Calculated properties

Compound, Symmetry, Theory, Bulk modulus B0 [GPa]
GaV2C, No. 160, PET-OMat-S (machine-learned potential), 162
SrLaIr2P2, P-3m1, DFT (PBEsol), 115